DFT results

DFT-PBEsol run on CrTiN2 (P4/mmm) finished: average DOS within approximately ±0.2 eV of the Fermi level = 0.394 states/eV per atom, average Fermi velocity = 4.922 10⁵ m/s, max. atomic spin moment ms = 2.288 μ_B
DFT-PBEsol run on Mg2MnO6V (P4/mmm) finished: average DOS within approximately ±0.2 eV of the Fermi level = 0.201 states/eV per atom, spin polarisation in the vicinity of the Fermi level = -34.48 %, max. atomic spin moment ms = 2.678 μ_B
RPBE run on CsCl-type MgTm finished: average DOS within approximately ±0.2 eV of the Fermi level = 3.982 states/eV per atom, average Fermi velocity = 0.928 10⁵ m/s, spin polarisation in the vicinity of the Fermi level = -76.48 %, max. atomic spin moment ms = 1.570 μ_B
revPBE run on rock-salt NTi, -3% [001] uniaxial strain finished: average DOS within approximately ±0.2 eV of the Fermi level = 0.396 states/eV per atom, average Fermi velocity = 7.398 10⁵ m/s
DFT-PBEsol run on BCCoSc (P4mm) finished: average DOS within approximately ±0.2 eV of the Fermi level = 0.579 states/eV per atom
r²SCAN+rVV10 run on A15 Nb3Si (Pm-3n), on the lattice of Nb3Ge finished: average DOS within approximately ±0.2 eV of the Fermi level = 1.270 states/eV per atom
DFT-r2SCAN run on AsPPd2Sr (I4mm) finished: average DOS within approximately ±0.2 eV of the Fermi level = 0.376 states/eV per atom
DFT-PBE run on AlInNSb (R3m), using the InGaNSb cell parameters finished: average DOS within approximately ±0.2 eV of the Fermi level = 0.249 states/eV per atom, c-axis unscreened plasma energy = 2.064 eV, direction-averaged ρλ = 35.33 10⁻¹⁶ Ω m², ρ0λ within the basal plane = 28.93 10⁻¹⁶ Ω m²
DFT-PBE run on VTaNbC3 (I4mm) finished: average DOS within approximately ±0.2 eV of the Fermi level = 0.409 states/eV per atom
PBE+rVV10L run on AsCo2KSb (I4mm), -0.75% [001] uniaxial strain finished: average DOS within approximately ±0.2 eV of the Fermi level = 0.446 states/eV per atom
DFT (LDA) run on NiRu2Si6 (Immm) finished: average DOS within approximately ±0.2 eV of the Fermi level = 0.357 states/eV per atom
r²SCAN+rVV10 run on O6RuSr2Zr (P4/mmm) (remark: doubtful) finished: average DOS within approximately ±0.2 eV of the Fermi level = 0.222 states/eV per atom, max. atomic spin moment ms = 1.601 μ_B
DFT-PBEsol run on Os2Si2Th (I4/mmm), +3% [001] uniaxial strain finished: average DOS within approximately ±0.2 eV of the Fermi level = 0.547 states/eV per atom, strain energy per atom = 9.581 meV/atom, axial stress under uniaxial loading (tensile positive) = 5.659 GPa
DFT-PBEsol run on BaPb (Cmcm), +0.8% biaxial strain in the (001) plane finished: average DOS within approximately ±0.2 eV of the Fermi level = 0.447 states/eV per atom, strain energy per atom = 0.922 meV/atom, mean biaxial stress (tension positive) = 0.438 GPa
DFT-PBEsol run on Ag3Zn2 (R-3m) (remark: doubtful) finished: average DOS within approximately ±0.2 eV of the Fermi level = 0.261 states/eV per atom
DFT-PBEsol run on Co2RuSi6 (P-3m1) finished: average DOS within approximately ±0.2 eV of the Fermi level = 0.367 states/eV per atom